Simulation summary

Q: What does ωB97X-D3(BJ) give for the gas-phase silylation Pt(MeCp)(CH3)3 + SiH2Cl2 → Pt(SiHCl2)(MeCp)(CH3)2 + CH4?
A: The new Pt–Si bond length in the first product is 2.25 angstrom, the MBO of the newly formed Pt–Si bond in product 1 is 0.91, the Hirshfeld partial charge on the Pt atom of the first product is 0.40 e, the interatomic distance R(H-C) of the newly created bond in the second product is 1.10 angstrom and the Mayer bond order (MBO) of the newly formed H–C bond in the second product is 1.00.